Calculations on MnFe₅Co₆ (Immm) with r2SCAN meta-GGA yield a minimum Fe–Co interatomic distance of 2.45 Å and a minimum Mn–Co interatomic distance of 2.48 Å.

With r2SCAN+rVV10, we obtain for Ba₂HfAs₃ (Cmcm) a minimum Hf–As interatomic distance of 2.51 Å and a minimum Ba–As interatomic distance of 3.29 Å.

Calculations on Pt₂CuSi₄ (Cc) with r2SCAN meta-GGA yield a minimum Cu–Si interatomic distance of 2.30 Å, a minimum Pt–Si interatomic distance of 2.35 Å and a distance between nearest silicon atoms of 2.41 Å.

Calculations on WNi₃Rh₄ (Pmma) with r2SCAN meta-GGA yield a minimum Ni–Rh interatomic distance of 2.54 Å and a minimum W–Rh interatomic distance of 2.62 Å.

Calculations on CoIr (Cm) with r2SCAN meta-GGA yield a minimum Co–Ir interatomic distance of 2.53 Å and a distance between nearest cobalt atoms of 2.55 Å.

With r2SCAN meta-GGA, we obtain for La₂RhCu₃Sb₄ (P4̄m2) a minimum Cu–Sb interatomic distance of 2.53 Å, a minimum Rh–Sb interatomic distance of 2.65 Å and a minimum La–Rh interatomic distance of 3.34 Å.

With r2SCAN+U, we obtain for PbNi₂F₆ (P3̄1m) a minimum Ni–F interatomic distance of 2.01 Å and a minimum Pb–F interatomic distance of 2.47 Å.

Calculations on RbCaCdCl₅ (C2/c) with r2SCAN+rVV10 yield a minimum Cd–Cl interatomic distance of 2.46 Å, a minimum Ca–Cl interatomic distance of 2.63 Å and a minimum Rb–Cl interatomic distance of 3.20 Å.

With r2SCAN meta-GGA, we obtain for YMgRh₄In₂ (P4/mmm) a minimum Mg–Rh interatomic distance of 2.75 Å, a minimum Rh–In interatomic distance of 2.75 Å and a minimum Y–Rh interatomic distance of 2.84 Å.

Calculations on NaSn(CO₃)(PO₄) (P2₁/m) with r2SCAN meta-GGA yield a minimum C–O interatomic distance of 1.23 Å, a minimum P–O interatomic distance of 1.52 Å, a minimum Sn–O interatomic distance of 2.00 Å and a minimum Na–O interatomic distance of 2.35 Å.

With r2SCAN meta-GGA, we obtain for FrSb(PO4)2 (P-3) a minimum P–O interatomic distance of 1.48 Å, a minimum Sb–O interatomic distance of 1.96 Å and a minimum Fr–O interatomic distance of 3.19 Å.

Calculations on CsRb₂TiCl₆ (Pmmn) with r2SCAN+U+rVV10 yield a minimum Ti–Cl interatomic distance of 2.41 Å, a minimum Rb–Cl interatomic distance of 3.21 Å and a minimum Cs–Cl interatomic distance of 3.32 Å.

With r2SCAN meta-GGA, we obtain for Sr₆CdHf(BO₃)₆ (R3̄) a minimum B–O interatomic distance of 1.36 Å, a minimum Hf–O interatomic distance of 2.06 Å, a minimum Cd–O interatomic distance of 2.34 Å and a minimum Sr–O interatomic distance of 2.48 Å.

With r2SCAN+rVV10, we obtain for CaGdCuTeSe₂ (Cmcm) a minimum Cu–Se interatomic distance of 2.44 Å, a minimum Cu–Te interatomic distance of 2.62 Å, a minimum Gd–Se interatomic distance of 2.88 Å and a minimum Ca–Se interatomic distance of 3.01 Å.

With r2SCAN meta-GGA, we obtain for La₈RuIr₂Pt (P2/m) a minimum La–Ru interatomic distance of 2.80 Å, a minimum La–Ir interatomic distance of 2.84 Å and a minimum La–Pt interatomic distance of 2.92 Å.

Calculations on Zr₂Fe₃Ni (R3̄m) with r2SCAN meta-GGA yield a distance between nearest iron atoms of 2.47 Å, a minimum Fe–Ni interatomic distance of 2.51 Å and a minimum Zr–Ni interatomic distance of 2.90 Å.

Calculations on MgMn₂Br₆ (C2/m) with r2SCAN+U+rVV10 yield a minimum Mg–Br interatomic distance of 2.67 Å and a minimum Mn–Br interatomic distance of 2.69 Å.

Calculations on C₁₃H₁₁Cl₂NO₄ (P1̄) with r2SCAN+rVV10 yield a minimum C–Cl interatomic distance of 1.73 Å.

With r2SCAN meta-GGA, we obtain for Na₃B₅O₈S (P2₁/c) a minimum B–O interatomic distance of 1.35 Å, a minimum B–S interatomic distance of 1.82 Å and a minimum Na–O interatomic distance of 2.31 Å.

With r2SCAN+rVV10, we obtain for CsAsCl₄ (P2₁) a minimum As–Cl interatomic distance of 2.20 Å and a minimum Cs–Cl interatomic distance of 3.43 Å.

Calculations on CsRbNaAs (P3̄m1) with r2SCAN+rVV10 yield a minimum Na–As interatomic distance of 3.12 Å, a minimum Rb–Na interatomic distance of 3.59 Å and a minimum Cs–As interatomic distance of 3.69 Å.

With r2SCAN meta-GGA, we obtain for NiPdCuAl (F4̄3m) a minimum Ni–Al interatomic distance of 2.53 Å, a minimum Ni–Cu interatomic distance of 2.53 Å and a minimum Pd–Cu interatomic distance of 2.53 Å.

With r2SCAN+rVV10, we obtain for Cd₄MnSe₅ (I4̄) a minimum Mn–Se interatomic distance of 2.53 Å and a minimum Cd–Se interatomic distance of 2.64 Å.

Calculations on Mn₂TiSnO₆ (R3) with r2SCAN+U yield a minimum Ti–O interatomic distance of 1.92 Å, a minimum Sn–O interatomic distance of 2.02 Å and a minimum Mn–O interatomic distance of 2.09 Å.